Simulation summary

PBEsol run on HfTiV8Si6 in C2, neutral Si vacancy (10-fold site), 32-atom cell, from the pure elements finished: formation energy = 3.44 eV
PBEsol run on LaNiCuGa in R3m finished: mean density of states in a window of roughly ±0.4 eV centred on E_F = 0.706 states/eV per atom
r2SCAN run on La2Mn2CGe2 in C2/m, (010)-oriented surface, 6.1 Å film finished: mean density of states in a window of roughly ±0.2 eV centred on E_F = 0.432 states/eV per atom, spin polarization P close to the Fermi level = 35.71 %, maximum local spin moment = 3.224 μ_B
HSE06 run on PbSnSSe in R-3m, (10-10)-oriented surface, 3.6 Å film finished: electron affinity χ = 3.64 eV
PBEsol run on Rb3MoSe4 in I-43m finished: net magnetic moment μ = 0.11 Bohr magnetons per atom
HSE06 run on In7P2As2Sb3 in I-4m2 finished: calculated largest spacing between adjacent energy levels near the Fermi level = 0.261 eV, calculated energy of the lowest unoccupied state relative to the highest occupied state = 0.261 eV
rVV10 run on Mn2GeBr6 in C2/m, two-dimensional structure, 2 layers finished: CBM effective mass = 1.49 m_0
r2SCAN run on AgSbO3 in C2/m, neutral V_O center (site 2 of 2), 30-atom cell finished: average outward displacement of the defect's nearest neighbors = -0.014 Å, maximum host-atom displacement = 1.147 Å
HSE06 run on IrCo in I41/amd, (001) surface, 9.3 Å film (remark: doubtful) finished: vacuum work function = 5.05 eV
PET-OMAD-S (machine-learned potential) run on ScZrPtPd in F-43m finished: V/N = 17.8 A^3/atom
r2SCAN run on BaPd2Sb2, film, in (100) orientation,, about 7 Å thick, with Pt for the outermost Pd finished: vacuum work function = 3.76 eV
HISS run on ZrAu2Ga in Fm-3m, (110)-oriented surface, 9.3 Å film (remark: doubtful: it includes the strain energy of another functional's geometry) finished: γ_surf = 1.27 J/m²
PBEsol run on Ta3Nb4Mn in P4/mmm, (110) surface, 6.8 Å film finished: calculated E_g = 0.00 eV
PBEsol run on TaNbN in Cm finished: heat of formation = -1.09 eV atom⁻¹
vdW-DF2 run on Mg4NiO5 in C2/m, (100)-oriented surface, 4.3 Å film finished: maximum local spin moment = 0.885 μ_B
r²SCAN+D4 run on MgCd2Cl6, neutral V_Cl center (next to 3 Cd) in a sheet, 27-atom cell finished: calculated largest spacing between adjacent energy levels near the Fermi level = 2.518 eV, calculated energy of the lowest unoccupied state relative to the highest occupied state = 0.847 eV